Calculated properties

| Compound | Space group | System | Functional | Remark | Mean electron effective mass [electron masses] | experimental value |
|---|---|---|---|---|---|---|
| NaLiB₂O₄ | I4̄ | at 6 GPa | GGA-PBE | - | 0.66 | - |
| YIn₂AlN₄ | I4/mmm | - | GGA-PBEsol | doubtful: the gap is so narrow that the bands may be inverted | 0.10 | - |
| K₂NaAsCl₆ | Fm3̄m | at 1 GPa | GGA-PBE | - | 0.54 | - |
| beta-NaFeO2-type ZnGeN₂ | - | +3% uniaxial strain along [010], other dimensions held | GGA-PBE | - | 0.16 | - |
| Sn4Se5S3 | Cm | -2% biaxial strain in the (010) plane | r2SCAN meta-GGA | - | 0.35 | - |
| Ba₂PbGeF₁₂ | C2/m | -4.5% uniaxial strain along [010], other dimensions held | PW91 | - | 1.29 | - |
| B₂NP | P6̄m2 | - | rev-vdW-DF2 | - | 0.29 | - |
| cubic spinel CdIn₂O₄ | - | - | PBE+D3(BJ) | - | 0.15 | - |
| Ga₃AlAs₄ | Cm | +1.5% uniaxial strain along [001] | GGA-PBE | - | 0.04 | - |
| LiHNb₂O₆ | R3 | at 3 GPa | GGA-PBE | doubtful | 1.59 | - |
| CdSn₃O₄ | P4mm | - | r²SCAN+rVV10 | - | 0.91 | - |
| Sn₃V₂O₈ | - | 2D sheet, +2.4% biaxial strain in its plane | GGA-PBE | - | 1.29 | - |
| tetragonal CsReO₄ | I4₁/amd | - | DFT-LDA | - | 2.13 | - |
| KLa₂TaO₆ | P4mm | - | RPBE | - | 0.48 | - |
| hexagonal WO3 | P6/mmm | +1% uniaxial strain along [11-20], other dimensions held | GGA-PBE | - | 0.26 | unstrained WO3 (P21/c): electron mass = 0.9 m_e (298 K, approximate value) |
| Sr3CaNb2O9 | P-3m1 | - | r²SCAN+rVV10 | - | 0.73 | - |
| GeSi₄ | R3m | +1.12% shear strain between [11-20] and [1-100] | GGA-PBEsol | doubtful | 0.27 | - |
| Mg₃Cd₄SeTe₆ | Cm | - | GGA-PBEsol | - | 0.12 | - |
| LaLuTaNbO8 | P2 | - | r2SCAN meta-GGA | doubtful | 2.95 | - |
| YSc₂N₃ | Cmcm | -2.25% uniaxial strain along [010], other dimensions held | GGA-PBE | - | 0.36 | - |
| ZrTiO4 | P21212 | - | GGA-PBE | doubtful | 3.42 | - |
| K₂BaGeO₄ | I4̄ | at 3 GPa | WC | - | 0.42 | - |
| InAl₂GaS₆ | R3 | +3.6% biaxial strain in the (11-20) plane, other dimensions held | DFT-LDA | - | 0.12 | - |
| In3AlB2N6 | Cm | at 5 GPa | SCAN | - | 0.24 | - |